{"compound": "amorphous HfO₂ with 6.7 OH/nm²", "system": "reaction O-[C6H12BO2]* + HfCl4 → O-HfCl3* + [C6H12BO2]Cl at a full inhibitor layer of pinacolborane (bound by HBpin + H* → BC6H12O2* + H2; 3.3 per nm²), less one molecule per cell,, A = 1.19 nm² per cell", "method": "rev-vdW-DF2//r2SCAN+rVV10", "remark": "not checked against measurements; one patch of a glass that a learned potential made", "transition-state energy referenced to the reactants at infinite separation [eV]": 0.74, "reaction barrier from the adsorbed state [eV]": 1.26, "energy of the adsorbed products relative to the separated reactants [eV]": 0.50, "reaction energy between isolated reactants and isolated products [eV]": 0.92}
{"compound": "Cu(111) (clean surface)", "system": "reaction HfCp(NMe2)3 → Hf(C5H5)(NMe2)2* + NMe2* (HfCp(NMe2)3 = (cyclopentadienyl)tris(dimethylamido)hafnium) at a full inhibitor layer of thiophene (bound by thiophene → C4H3S* + ½ H2; 4.7 per nm²), less one molecule per cell,, A = 1.48 nm² per cell", "method": "r2SCAN+rVV10", "remark": "not checked against measurements; a surface atom is drawn up, over an unknown barrier; an unconfirmed saddle; the inhibitors move aside, over an unknown barrier", "transition-state energy referenced to the reactants at infinite separation [eV]": 1.36, "reaction barrier from the adsorbed state [eV]": 2.21, "ΔETS = ETS(with inhibitor) − ETS(without inhibitor), best site on each surface [eV]": 2.14}
{"compound": "clean (100)-oriented TiN surface", "system": "tricarbonyl(cycloheptatriene)molybdenum adsorbed on a full inhibitor layer of acetylacetone (enol) (bound by Hacac → C5H7O2* + ½ H2; 3.4 per nm²), less one molecule per cell,, A = 1.78 nm² per cell", "method": "transition-state theory on optB88-vdW//r2SCAN+rVV10", "remark": "not checked against measurements; with estimated vibrations", "log10[k_des,mol (s⁻¹)] at 150 °C": 11.8}
{"compound": "Ru(0001), with a quarter layer of O in hcp hollows (2×2)", "system": "HfCl4 adsorbed on a full inhibitor layer of (dimethylamino)trimethylsilane (bound by SiMe3(NMe2) → SiC3H9* + C2H6N*; 1.1 per nm²), less one molecule per cell,, 1.76 nm² cell, gas at 10 Pa", "method": "transition-state theory on r2SCAN+rVV10", "remark": "not checked against measurements; with estimated vibrations", "log10 of the equilibrium fractional coverage of the molecular (non-dissociated) precursor state at 250 °C, ignoring its reactions": 0.0}
{"compound": "amorphous SiO₂ with 4.1 OH/nm²", "system": "reaction O-H* + CoCp(CO)2 → O-Co(CO)2* + CpH (CoCp(CO)2 = dicarbonyl(cyclopentadienyl)cobalt) at a full inhibitor layer of (dimethylamino)trimethylsilane (bound by SiMe3(NMe2) + H* → SiC3H9* + C2H7N; 2.8 per nm²), less one molecule per cell,, A = 1.45 nm² per cell", "method": "rev-vdW-DF2//r2SCAN+rVV10", "remark": "not checked against measurements; one patch of a glass that a learned potential made; the slab has a lower form", "transition-state energy referenced to the reactants at infinite separation [eV]": 1.62, "reaction barrier from the adsorbed state [eV]": 2.21, "ΔETS = ETS(with inhibitor) − ETS(without inhibitor), best site on each surface [eV]": 0.47, "energy of the adsorbed products relative to the separated reactants [eV]": 0.83, "reaction energy between isolated reactants and isolated products [eV]": 1.76}
{"compound": "O-precovered W(110) (θ = 0.5 ML, threefold hollows, 2×1 structure)", "system": "reaction Ru(EtCp)2 → C14H17Ru* + H* (by C-H scission, on the surface's metal atoms; Ru(EtCp)2 = bis(ethylcyclopentadienyl)ruthenium) at a full inhibitor layer of aniline (bound by aniline → C6H6N* + ½ H2; 3.5 per nm²), 1.70 nm² periodic slab, gas held at 10 Pa", "method": "transition-state theory on rev-vdW-DF2//r2SCAN+rVV10", "remark": "not checked against measurements; an unconfirmed saddle; assumes that the H is carried off; the inhibitors move aside, over an unknown barrier; with estimated vibrations", "log10 of the site-normalised net rate (s⁻¹) at 150 °C, parallel reactions not considered": -25.7, "log10 of the site-normalised net rate (s⁻¹) at 250 °C, parallel reactions not considered": -20.9, "log10 of the site-normalised net rate (s⁻¹) at 350 °C, parallel reactions not considered": -17.7}